First-principles data

When the reaction NH3(g) → N(surface) + 3/2 H2(g) on initially clean Ir(111) after adsorption of 7.9 N atoms per nm² (0.76 nm² surface cell) is calculated with rev-vdW-DF2//r2SCAN+rVV10 (remark: r2SCAN+rVV10 missed its lab check), the cumulative average reaction energy up to this coverage, starting from zero is 1.02 eV.
When the reaction O-H* + Cu(acac)2 → O-Cu(acac)* + Hacac (first ligand exchange) on α-cristobalite SiO2(101) with 4.9 single silanols per nm² (1.63 nm² cell) is calculated with r2SCAN+rVV10, the d(H–O) at the TS (bond formed) is 1.43 Å, the d(Cu–O) at the TS (bond formed) is 2.06 Å, the transition-state interatomic distance of the O–H bond broken in the reaction is 1.04 Å, the TS bond length of the shorter of the two Cu–O bonds that are cleaved is 1.95 Å, the transition-state interatomic distance of the Cu–O bond broken in the reaction, larger of two values is 2.55 Å and the lower-bound estimate of the transition structure's imaginary frequency is 52 1/cm.
We ran r2SCAN molecular dynamics on a primary knock-on oxygen atom in HfO2 (monoclinic baddeleyite structure, axes a < b < c, β = 99°, bonded to 3 Hf, 192-atom cell at 0 K, kicked along [-1 -0.35 0.36], 68° from pointing at a bonded neighbour, on a line that passes 0.8 Å from the Hf atom 3.5 Å ahead, one trajectory after a recoil of 35.7 eV) and found that its distance of the primary knock-on atom (PKA) from its initial position at 312.26 fs is 3.52 Å and its distance of the primary knock-on atom (PKA) from its initial position at 469.75 fs is 3.51 Å.
When NCH2CHN(a) → NCHCHN(a) + H(a) on NiAl(110)-Al/Ni is calculated with rev-vdW-DF2, the stretched C-H bond length in the TS geometry (bond breaking) is 1.54 Å, the modulus of the imaginary harmonic frequency of the transition structure on a rigid slab is 901 1/cm, the Q_ads^TS (Bader, net) is -2.58 e and the zero-point energy contribution to the forward activation barrier is -0.16 eV.
When an isolated pair of neutral Si and Rh atoms (lowest electronic state found, relative to the separate atoms) is calculated with scalar-relativistic Hartree-Fock (remark: not checked against measurements), the interaction energy at a separation of 0.5 Å is 1181.6 eV, the interaction energy at a separation of 0.6 Å is 676.1 eV, the interaction energy at a separation of 0.7 Å is 410.6 eV, the interaction energy at a separation of 0.8 Å is 257.4 eV, the interaction energy at a separation of 0.9 Å is 161.8 eV and the interaction energy at a separation of 1 Å is 100.9 eV.
We ran PBEsol (partly with r2SCAN force constants) + T-matrix and Boltzmann transport on substitutional zinc on the indium site (Zn_{In}) in ZB InAs (defect charge -1, concentration 1e20 cm⁻³, carrier-phonon scattering not included) (remark: the same calculation in r2SCAN missed its lab check on dopants that give free carriers; the defect's scattering is probably a little low; the change in the bonds probably reaches beyond the atoms calculated; the host's gap nearly or wholly closes in this functional) and found that its phononic thermal conductivity kph at 200 K is 27.3 W/m·K, its phononic thermal conductivity kph at 400 K is 12.4 W/m·K and its phononic thermal conductivity kph at 600 K is 7.62 W/m·K.
When dissociative ionization of gas-phase FeOF2 by electron impact to give FeF2⁺ + O + 2e⁻ is calculated with PBE0-D3(BJ)//ωB97X-D3(BJ) (remark: not checked against measurements; the double hybrid and the other functionals disagree), the 0 K thermochemical threshold energy is 12.85 eV.
We ran B2GP-PLYP-D3(BJ)//ωB97X-D3(BJ) on the gas-phase ion-pair formation e⁻ + SiH2(NEtMe) → SiH2⁻ + NEtMe⁺ (rearranged) + e⁻ (remark: not checked against measurements) and found that its 0 K thermochemical threshold energy is 7.17 eV.
We ran DD-PBE0 on HSE06 geometries on the nitrogen–vacancy complex (N_{C}–V_{C}) in zinc blende SiC (3C polytype, charge 0, spin 1/2, about Cs symmetry, nucleus: N with 3 Si at 1.79 to 1.80 Å, part of the defect, 3.63 Å from the atom with the most spin) and found that its ¹⁴N isotropic hyperfine coupling constant is -2.28 MHz, its ¹⁴N dipolar HFCC A_dip (A∥ = A_iso + 2A_dip) is -0.15 MHz, its ¹⁴N NQCC is -2.03 MHz and its Voronoi spin population of the atom is -0.005 electrons.
We ran rev-vdW-DF2 on one Sn atom on a free-standing 1H-TaS2 sheet with an isolated Ta vacancy (at its adsorption site) and found that its Bader charge on the Sn atom is 1.00 e, its m_Hirshfeld(Sn) is 0.00 Bohr magnetons, its net spin moment is 0 Bohr magnetons and its minimum Sn–S distance is 2.55 Å.
We ran LDA on r2SCAN+rVV10 geometries on the 180° domain wall parallel to (10-10) in Al0.667Mg0.167Si0.167N (wurtzite, P6_3mc) (zigzag IDB* wall, 1 random configuration, cell size 216 sites) (remark: not checked against measurements) and found that its domain wall energy density is 230 mJ/m² and its mean barrier for uniform one-step translation of the domain wall without kinks or nuclei is 571 mJ/m².
When N trapped at a vacancy of C in TaC [Fm-3m] (N next to 6 Ta) is calculated with r²SCAN, the Bader charge on N is -1.78 e and the Bader atomic volume of nitrogen is 11.4 Å3.
We ran transition-state theory on r2SCAN+rVV10 on one HCl molecule in SiOCN (amorphous, 11 at% H, model formula Si40O40N18C10H14) (at one cell's bottleneck, in a ring of 9 Si, 2 C, 4 N and 3 O atoms, centred 1.8 Å from the nearest atom of the undisturbed glass, closest contact H to H 1.91 Å) (remark: not checked against measurements; the glass is a bond-switching model; may hold only below about 10^3 Pa; for the intact gas, which may also react with the glass; uncertain by an order of magnitude or more; a real film may be far more permeable) and found that its common logarithm of that cell's permeation coefficient in mol/(m s Pa) for a dilute gas at 25 °C is -34.4.
We ran HSE on (La,Al):ZrO2, tetragonal P42/nmc, 3.12% La plus 3.12% Al cation-site substitution with compensating vacancies on 1.56% of O sites (fully relaxed, single Zr30LaAlO63 SQS) (remark: not checked against measurements; the tetragonal cell is distorted, and is tetragonal only on average) and found that its calculated E_gap (counting any defect levels) is 5.58 eV.
We ran TASK on r2SCAN geometries on SiGe (F-43m) with B on 3.7% of the Ge sites (8.7×10²⁰ cm⁻³) (ordered alloy, periodic array of neutral dopants, at the undoped r2SCAN lattice, no spin-orbit coupling) (remark: not checked against measurements) and found that its conduction band energy at the L point with respect to the CBM in the pristine host is 0.541 eV and its L-valley energy relative to the conduction band edge (doped minus undoped) is -0.022 eV.
We ran scalar-relativistic r2SCAN on a two-atom system of uncharged Xe and Pb in free space (pair potential normalized to the Coulomb repulsion of the bare nuclei, lowest electronic state obtained) (remark: not checked against measurements; lacks spin-orbit coupling, which matters here) and found that its screening function Φ(R = 2 Å) is 0.000314, its screening function Φ(R = 2.2 Å) is 0.000169, its screening function Φ(R = 2.4 Å) is 8.53e-05, its screening function Φ(R = 2.6 Å) is 3.82e-05, its screening function Φ(R = 2.8 Å) is 1.28e-05 and its screening function Φ(R = 3 Å) is 8.38e-08.